Simulation summary

* RbNdSe₂ (101̄4) (R3̄m)/MoTe₂ (0001) (P6₃/mmc): r²SCAN+rVV10 work of separation 0.32 J/m², shortest interfacial contact distance 3.71 Å, interface dipole Δ -0.28 eV
* Li₂S (110) (Fm3̄m)/GdScO₃ (001) (Pnma): r²SCAN+rVV10 work of separation 1.39 J/m², shortest interfacial contact distance 1.92 Å
* PaAs₂ (001) (P4/nmm)/Fe₂B (101) (I4/mcm): r²SCAN+rVV10 work of separation 2.58 J/m², shortest interfacial contact distance 2.12 Å, junction contact potential 0.48 eV
* Mo (100) (Im3̄m)/SrCeN₂ (101̄4) (R3̄m): r²SCAN+rVV10 shortest interfacial contact distance 1.96 Å, interface dipole Δ 2.05 eV
* Al0.375Ga0.625P/Al0.1875Ga0.8125As0.125P0.875 on Al0.375Ga0.625P(001): HSE06 + spin-orbit coupling conduction band lineup (Al₀.₁₈₇₅Ga₀.₈₁₂₅As₀.₁₂₅P₀.₈₇₅ measured from Al₀.₃₇₅Ga₀.₆₂₅P) 0.111 eV, valence band lineup (Al₀.₃₇₅Ga₀.₆₂₅P measured from Al₀.₁₈₇₅Ga₀.₈₁₂₅As₀.₁₂₅P₀.₈₇₅) -0.214 eV, calculated energy gap of Al₀.₃₇₅Ga₀.₆₂₅P 2.235 eV, calculated energy gap of Al₀.₁₈₇₅Ga₀.₈₁₂₅As₀.₁₂₅P₀.₈₇₅ 2.132 eV
* YOF (0001) (R3̄m)/BN (110) (F4̄3m): r²SCAN+rVV10 work of separation 0.29 J/m², shortest interfacial contact distance 2.77 Å, interface dipole Δ -0.07 eV
* Ni₃Se₂ (101̄1) (R32)/AlAs (110) (F4̄3m): r²SCAN+rVV10 shortest interfacial contact distance 2.34 Å, interface dipole Δ 0.23 eV
* film of CdZnTe₂ (100) (P4̄m2) [zincblende (110)] on InGaSb₂ (100) (P4̄m2) [zincblende (110)]: HSE06 (remark: not checked against measurements) valence band lineup (CdZnTe₂ measured from InGaSb₂) -0.78 eV, conduction band lineup (CdZnTe₂ measured from InGaSb₂) 0.64 eV